Simulation summary

| formula | system | functional | remark | frozen-atom removal energy (to take neutral F far away with every atom frozen) [eV] |
|---|---|---|---|---|
| Cl-terminated Si(100)-(2×1) (initially one Cl per dimer atom) with 0.8 Cl atoms per nm² replaced by F | recoil ejection of F from the surface, kick along the outward normal to the F atom, which has 1 F-Si bond to the surface and lies 0.44 Å below the highest atom, 1.18 nm² cell at 0 K | PBEsol on r2SCAN geometries | the same calculation in r2SCAN missed its lab check on differences between elements' cohesive energies | 6.11 |